First-principles data

According to harmonic transition-state theory on optB88-vdW//rev-vdW-DF2, the reaction CCC* → C2* + C* on Si-terminated ZrSi2(021) (axes c < a < b) (remark: the same calculation in rev-vdW-DF2 missed its lab check on barriers; the surface itself rearranges) has a decadic logarithm of the forward rate coefficient in s⁻¹ at 200 °C of -0.6, a decadic logarithm of the forward rate coefficient in s⁻¹ at 300 °C of 1.8, a decadic logarithm of the forward rate coefficient in s⁻¹ at 400 °C of 3.5 and a log10 of the reverse rate constant in s⁻¹ at 300 °C, per site at unit coverages of 0.5.
At the r2SCAN + transition-state theory with r2SCAN vibrations level, the Al monovacancy on the mixed Al–Sc termination of L1_2-ordered Al₃Sc(211) (most stable termination, unreconstructed) (remark: this method missed its lab check on pure metals' adatoms; a lower path may exist; uses lower magnetic states in which it wasn't relaxed) shows a decimal logarithm of the defect diffusivity in cm²/s for surface migration across [011̄] at 300 °C of -21.0, a log10 of the surface mass-transport diffusivity δD (cm³/s) at 100 °C across [011̄], stoichiometric crystal of -50.2, a log10 of the surface mass-transport diffusivity δD (cm³/s) at 300 °C across [011̄], stoichiometric crystal of -35.5 and a log10 of the surface mass-transport diffusivity δD (cm³/s) at 400 °C across [011̄], stoichiometric crystal of -31.4.
According to rev-vdW-DF2//r2SCAN+rVV10, the etch step *Ti + *OH + HF(g) + HF(g) → *Ti-F + HF(g) + H2O(g) (HF turning OH into H2O, with a second HF as the proton's relay) on anatase TiO₂(001) hydroxylated to 4.7 terminal OH per nm² (1.28 nm² supercell) (remark: not checked against measurements; other bonds change too) has an energy change of reaction, separated reactants to products after desorption of -0.37 eV, an energy of reaction from the isolated reactants to the adsorbed products, without desorption of -1.02 eV and a desorption energy of the two gaseous products together of 0.65 eV.
According to RPBE, a lone Co adatom on an In-doped Co(0001) surface (1/4 of top-layer sites substituted) (remark: the added element's arrangement is assumed) has a shortest adatom–Co bond length at the saddle point of the hop with the lowest activation energy of 2.15 Å, an adatom z coordinate at the saddle point of the easiest hop, with the clean surface's topmost atom at z = 0 of 0.97 Å, a Bader charge at the saddle point for the most favorable hop of 0.03 e and an adatom local spin magnetic moment, magnitude, by Hirshfeld analysis at the saddle of the minimum-barrier hop of 1.93 μ_B.
At the LDA level, P42/nmc tetragonal HfO₂, Al on 12.5% of cation sites, compensating O vacancies on 3.12% of O sites (film constrained in plane to the (001) net of the polar phase, biaxially strained by 0%, own lowest-energy orientation, alloy modeled by one Hf₂₈Al₄O₆₂ SQS) (remark: not checked against measurements; the tetragonal cell is distorted, and is tetragonal only on average) shows a mean electronic dielectric constant of 4.86.
At the B3LYP-D4/C-PCM level, the second intermediate in the aqueous cleavage of the Si-Sb bond of SiH2(OH)-SbH2 (a cluster model of antimony-doped silicon) by F⁻ (3 further explicit waters, etchant at 1 mol/L, associative path; at this point: with the bond broken and a new group on the center) shows a Si-Sb bond distance (bond to the leaving group) of 4.346 Å, an interatomic distance between Si and F in the new bond of 1.628 Å and an angle θ between the newly formed bond and the bond to the leaving group (LG) of 58 degrees.
At the DD-r2SCAN level, Si substituting for Al next to a vacancy on the O sublattice (Si_Al–V_O) in alpha-aluminum(III) oxide (lowest formation energy configuration for each q) (remark: not checked against measurements) shows a transition level ε(-/+) measured from the VBM of 7.60 eV, a pressure coefficient of the energy separation from the VBM up to the (+1/-1) level of 32 meV/GPa and a pressure dependence of the (+1/-1) level depth below EC, d(EC − ET)/dP of 18 meV/GPa.
According to r2SCAN-D4//ωB97X-D3(BJ), electron-impact ion-pair formation from gas-phase Sb(NH₂)₂ yielding Sb(NH₂)⁺ and NH₂⁻ (remark: not checked against measurements) has a thermodynamic energy threshold E_thr at 0 K of 9.36 eV.